Simulation summary

At the PBEsol+SOC level, TiCrSe2 (P-31m, trigonal) (remark: doubtful: the cell and its end members may not have kept one structure) shows an enthalpy of mixing ΔH_mix from the P63/mmc end members TiSe and CrSe of 33.03 meV/atom.